Computed values

Formula; System; Theory; Remark; Result
Al–O bond cleavage in the aluminum silicate cluster model Al(OH)2(H2O)–OSi(OH)3 by aqueous H2O2 with the reagent's O–O bond left intact; extra explicit waters: 3, etchant: 1 M, path: new group binds to the metal first; ωB97M-V/SMD//B3LYP-D4; "this method missed its lab check; includes the metal's uptake of water; the metal may hold too few waters; forms with a further bridge, which can be much lower, were left out"; electronic energy of the hydrogen-transfer transition state (TS3) referenced to the infinitely separated reactants -25.0 kJ/mol
Si-O bond breaking by HF2⁻(aq) in SiO2 modeled as a Si(OH)2F-OSiH3 cluster; extra explicit waters: 2, etchant: 1 M, mechanism: associative; ωB97M-V/SMD//B3LYP-D4; "this method missed its lab check; no saddle was found, so a constrained structure stands in for it"; E_elec(TS3, Si–O cleavage) − ΣE_elec(isolated reactants) -39.9 kJ/mol